{"formula": "SbAs (antimony arsenide)", "sg": "Pnma", "xc": "r2SCAN+rVV10", "shear modulus G [GPa]": 19, "Young's modulus of elasticity [GPa]": 46}
{"formula": "Sr8Co3MnGa4As4O12", "sg": "P-42m", "xc": "DFT (r2SCAN)", "shear modulus G [GPa]": 57, "Young's modulus of elasticity [GPa]": 142}